Calculated properties

Compound & Symmetry & Theory & Result \\
\hline
Bi6 Ca1 O20 P4 & P-1 & r2SCAN shifted to the HSE06 gap + spin-orbit coupling & direct optical absorption onset E$_{onset}$ at 1 μm⁻¹ 4.46 eV; theoretical onset energy in excess of the band gap E$_g$ 0.07 eV; direct optical absorption onset E$_{onset}$ at 10 μm⁻¹ 4.65 eV; α at 589 nm (direct transitions only) 0.00 per μm; maximum theoretical PV efficiency for a 0.5-micrometer-thick absorber (direct absorption only) 0.0 % \\
CaEu2IrO6 & P21/c & DFT-r2SCAN & O 2p electron count per atom (filled states) 4.9; centre of gravity of the occupied O 2p states with respect to the Fermi energy -3.73 eV \\